PET-MAD-S 1.6+D3(BJ) (machine-learned potential) gives Rb2Na2TiSe4 [C222] an E_form of -1.39 eV atom⁻¹.
PET-OMat-S (machine-learned potential) gives MoPt2 [Fd-3m] an E_form of 0.16 eV atom⁻¹.
PET-OMAD-S (machine-learned potential) gives ScTiAg [P4/nmm] an E_form of -0.11 eV atom⁻¹.
mBEEF gives LuZr2NbO8 [I-4] (remark: doubtful: it includes the strain energy of another functional's geometry) an E_form of -3.55 eV atom⁻¹.
PBEsol+D3(BJ) gives Cs3BrI2 [P-3m1] an E_form of -1.94 eV atom⁻¹.
r²SCAN+D3(BJ)-ATM predicts that NaInSe2 [I-42d] has an E_form of -0.99 eV atom⁻¹.
r2SCAN predicts that BeZn2Ge3As6 [C2] has an E_form of -0.22 eV atom⁻¹.
r²SCAN+rVV10 predicts that Nb2PtAu [I4/mmm] has an E_form of -0.40 eV atom⁻¹.
AM05 gives Sr2ZnBiAs [Cmc21] (remark: doubtful: it includes the strain energy of another functional's geometry) an E_form of -0.79 eV atom⁻¹.
HSE06 predicts that Ba2PtH4 [I4/mmm] has an E_form of -0.68 eV atom⁻¹.
AM05 predicts that Ti3Pt3GeSi2 [Imm2] (remark: doubtful: it includes the strain energy of another functional's geometry) has an E_form of -0.94 eV atom⁻¹.
r²SCAN+D3(BJ)-ATM predicts that Cs2NaGaBr6 [Fm-3m] has an E_form of -1.74 eV atom⁻¹.
PBEsol gives RbBr2 [I4/mmm] an E_form of -1.35 eV atom⁻¹.
rev-vdW-DF2 predicts that B7PSb6 [I-4m2] (remark: doubtful: it includes the strain energy of another functional's geometry) has an E_form of 0.34 eV atom⁻¹.
PBEsol gives Ca6Sn2NF [Fm-3m] an E_form of -1.34 eV atom⁻¹.
RPA@r²SCAN gives LiZrRuSb [F-43m] an E_form of -0.69 eV atom⁻¹.